DFT results

| Formula | Space group | System | Theory | Result |
|---|---|---|---|---|
| O3TaZn | #2 | - | HSE06 | calculated least direct gap 2.95 eV |
| (001) Ga7N8Sc surface | #8 | - | r2SCAN | surface energy 1.71 J/m2 |
| (10-14) H3Pd2 surface | #167 | - | r2SCAN | surface energy 0.31 J/m2 |
| BeS2Zn | #122 | - | G0W0 with spin-orbit coupling | calculated band gap 4.71 eV |
| CaAlO(BO3) | Ccc2 | - | HSEsol | calculated least direct gap 6.59 eV; density 2.65 g/cm³; energy above competing phases 24 meV/atom |
| OsSbTa | #216 | - | optB86b-vdW | energy of formation -0.19 eV/atom |
| BiNa3Sb2Se6 | #2 | - | r2SCAN | static permittivity 34.9 |
| CdCu2S4Si | #121 | temperature: 600, bands: hse06, carriers: holes, doping: 21 | strained cells' stresses (r²SCAN) | longitudinal modulus, as AMSET was given it 123 GPa |